Compound & Symmetry & Case & Functional & Result & experiment \\
\hline
ReWS2Se2 & P-6m2 & +1% uniaxial strain along [1-100] & PBE+D3(BJ) & density of states at the Fermi energy 0.449 states/eV per atom; strain energy 0.888 meV per atom; applied uniaxial stress (σ > 0 for tension) 1.732 GPa & - \\
wurtzite AlAs & P63mc, hexagonal & +1.5% equibiaxial strain in (0001) & PBEsol & lowest zone-centre optic mode frequency (negative when imaginary) 67.85 cm-1; ε∞ (isotropic average) 9.654; direction-averaged n(0) 3.107 & unstrained AlAs (zincblende, F-43m): electronic permittivity = 8.16, refractive index = 3.3 (about 540-590 nm where possible) \\